Nb12ZnSn3 (Pmmm) was studied in r2SCAN, where its N(EF) equals 1.44 per eV per atom.

Within r2SCAN, CuGaAl₄ (C2/m, no. 12) is found to have a N(EF) of 0.33 per eV per atom.

Ti4Ta5Nb4 (C2/m) was studied in r2SCAN, where its N(EF) equals 1.42 per eV per atom.

ScSi₃ (Cmcm, no. 63) was studied in r2SCAN, where its N(EF) equals 0.30 per eV per atom.

Within r2SCAN, Sc₅Ge₂As (I4/mcm, no. 140) is found to have a N(EF) of 0.74 per eV per atom.

Within r2SCAN, SrPd₆Al₁₂ (R-3m, no. 166) is found to have a N(EF) of 0.19 per eV per atom.

Within r2SCAN, NbRuPd2 (P4/mmm) is found to have a N(EF) of 0.83 per eV per atom.

Within r2SCAN, Ta2Ru3 (I4/mmm) is found to have a N(EF) of 0.51 per eV per atom.

Sc₃IrGa₃Sn₂ (P-62m, no. 189) was studied in r2SCAN, where its N(EF) equals 0.26 per eV per atom.

Within r2SCAN+U, Cr₉(PO₄)₈ (P-1, no. 2) is found to have a N(EF) of 0.25 per eV per atom.

Within r2SCAN, RhIr3ZnB3 (Pmmm) is found to have a N(EF) of 0.29 per eV per atom.

Within r2SCAN, Mg2RuIn (Imm2) is found to have a N(EF) of 0.22 per eV per atom.

Within r2SCAN, Ti6FeZn2 (P-62m) is found to have a N(EF) of 1.19 per eV per atom.

Within r2SCAN, La₃B₂N₄ (Immm, no. 71) is found to have a N(EF) of 0.12 per eV per atom.

Within r2SCAN, Mg₄RhPtSi₂ (P-6m2, no. 187) is found to have a N(EF) of 0.16 per eV per atom.

Within r2SCAN, BaMg₃Zn₂ (P6/mmm, no. 191) is found to have a N(EF) of 0.48 per eV per atom.

Pt₅Au₃ (Pmmm, no. 47) was studied in r2SCAN, where its N(EF) equals 0.97 per eV per atom.

Ir₂AgB₂ (I4/mmm, no. 139) was studied in r2SCAN, where its N(EF) equals 0.25 per eV per atom.

Ti₄ZnC₃ (P6₃/mmc, no. 194) was studied in r2SCAN, where its N(EF) equals 0.25 per eV per atom.

Within r2SCAN, AcIr₃Ge₂ (P6/mmm, no. 191) is found to have a N(EF) of 0.22 per eV per atom.

Within r2SCAN, Ca₂Au₃Zn₄Ga (P-4m2, no. 115) is found to have a N(EF) of 0.44 per eV per atom.

Ti10CrSb5 (I422) was studied in r2SCAN, where its N(EF) equals 0.78 per eV per atom.

MgRuRh₆ (P4/mmm, no. 123) was studied in r2SCAN, where its N(EF) equals 0.86 per eV per atom.

Within r2SCAN, EuAu₅Ga (I-4m2, no. 119) is found to have a N(EF) of 0.41 per eV per atom.